KCaBN2 in I-4m2 by PBEsol -> mean atomic volume 20.2 Å³ per atom